Crystal & Method & Remark & Work of interfacial separation [J/m²] \\
\hline
sodium (100)/magnesium antimonate (100) interface & r2SCAN+rVV10 & this method failed a lab check: work of separation & 2.08 \\